Computed values

When a t-ZrO₂ (110) slab in vacuum (P42/nmc, 8 cation layers) (indexed on a 3.6 × 3.6 × 5.2 Å cell, bare) is calculated with r²SCAN+rVV10 (remark: not checked against measurements; it may have no barrier to the lower form; only metastable), the layer-resolved ECoN averaged over both slab faces, cation layer 1 from the surface is 4.8, the layer-resolved ECoN averaged over both slab faces, cation layer 2 from the surface is 6.2, the layer-resolved ECoN averaged over both slab faces, cation layer 3 from the surface is 6.6 and the layer-resolved ECoN averaged over both slab faces, cation layer 4 from the surface is 6.6.
When the nonpolar orthorhombic Pbcn polymorph of HfO₂ at cation fractions of 6.25% Lu and 6.25% Nb (stress-free, one quasi-random Hf28Lu2Nb2O64 cell) is calculated with r²SCAN+rVV10, the effective coordination number of lutetium is 5.9, the d_mean(Lu), bond length is 2.184 Å, the effective coordination number of hafnium is 5.8, the d_mean(Hf), bond length is 2.079 Å, the effective coordination number of niobium is 5.6 and the d_mean(Nb), bond length is 1.983 Å.
We ran rev-vdW-DF2//r²SCAN+rVV10 on the reaction O-H* + Ru(EtCp)2 → O-Ru(EtCp)* + EtCpH (Ru(EtCp)2 = bis(ethylcyclopentadienyl)ruthenium) at a full inhibitor layer of tris(dimethylamino)(methyl)silane (bound by SiMe(NMe2)3 + H* → SiC5H15N2* + C2H7N; 0.7 per nm²) on methylated a-SiO₂ slab modeling SiOCH, bearing 2.8 Si-CH₃ groups and 1.4 OH groups per nm² (1.45 nm² cell) (remark: not checked against measurements; one patch of a glass that a learned potential made; the slab may have a lower form) and found that its energy of the transition state with respect to the separated reactants is 1.77 eV, its activation energy Ea referenced to the adsorbed state is 2.41 eV, its ETS(inhibited) − ETS(uninhibited), each at its best site is 0.57 eV, its E(adsorbed products) − E(separated reactants) is 1.01 eV and its ΔE, separated reactants → separated products is 2.48 eV.
When interstitial Zn in amorphous AlN (charge 0, mean over cells' lowest sites) is calculated with DFT-r2SCAN (remark: this method missed its lab check; a learned potential made the glass), the separation of the zinc atom from its closest neighbor is 1.96 Å.
We ran r²SCAN+rVV10 on the reaction SiH2(g) + H* → SiH3* (insertion in a surface bond) at a surface Ga atom on hydrogen-terminated GaN(0001) surface (H on three top atoms in four, 1.05 nm² cell) and found that its d_Si-Ga (new bond, final state) is 2.42 Å and its d_Si-H (new bond, final state) is 1.48 Å.
When the reaction CH3C(CH)CHC(CH3)CH2O* → CH3C(C)CHC(CH3)CH2O* + H* on Ru(0001) is calculated with rev-vdW-DF2 (remark: this method missed its lab check), the ETS − EIS, with the adsorbed reactant as initial state is 0.22 eV.
When an O atom (bonded to H and C, and to W of the surface) of intact adsorbed MeOH on bare W(110) slab (coverage 0.88 per nm²) is calculated with PBEsol ΔSCF on r²SCAN+rVV10 geometries (remark: not checked against measurements), the core-level O 1s binding-energy shift (relative to O bonded to H and C in gaseous MeOH, after adding the adsorbate-free surface's work function) is -0.66 eV.
When a surface Co atom (bonded to 9 Co, and to Al of the adsorbate; level with the adsorbate-free surface's top heavy atom; one of 3 alike) beside reacted AlMe3 (split into CH3Al (on Co) and 2 × CH3 (on Co)) on bare Co(0001) slab (coverage 1.19 per nm²) is calculated with r²SCAN on r²SCAN+rVV10 geometries (remark: other products may be lower), the ground-state Bader charge of Co is -0.38 e, the q_Bader(Co) with the core hole (hole charge included) is -0.37 e, the ground-state local spin moment of Co is 1.71 Bohr magnetons and the local spin magnetic moment on Co in the core-hole state is 0.39 Bohr magnetons.